{"compound": "Ca3La2Zn5Se4", "space_group": "R-3m, rhombohedral", "method": "r2SCAN", "calculated band gap [eV]": 0.0}
{"compound": "Li2PtH6", "space_group": "Fm-3m", "method": "r2SCAN", "electron mass in the lightest direction [mₑ]": 0.39, "electron mass in the heaviest direction [mₑ]": 0.39, "density-of-states mass of the electrons [mₑ]": 0.85, "electrons' distance to the next band at their edge [eV]": 4.91, "electrons' least distance to the next band, among the states near their edge [eV]": 4.79, "hole mass in the lightest direction [mₑ]": 0.69}
{"compound": "CsCu3Te3", "space_group": "Pm-3n, cubic", "method": "r²SCAN+rVV10", "net moment [μB/atom]": 0.0}
{"compound": "TiMoN2", "space_group": "P63/mmc, hexagonal", "method": "r2SCAN", "volume [Å³/atom]": 10}